First-principles data

formula; system; method; remark; bond distance R(Ru–O) [angstrom]; min. Ru-Ru bond distance [angstrom]; longest Ru–Ru bond [angstrom]; Ru–N(ads) bond length [angstrom]
Ru(0001) with one hcp-bound O atom per four top-layer Ru atoms (2×2 periodicity); "surface Ru atom (bonded to O and 9 Ru, and to N of the adsorbate; 1.0 Å below the adsorbate-free surface's top heavy atom; one of 2 alike) beside the adsorbed product of the step Hf(NMe2)4 → Hf(NMe2)3* + NMe2*, adsorbed at an areal density of 0.99/nm²"; r2SCAN+rVV10; the product may have lower forms; 2.10; 2.53; 2.85; 2.11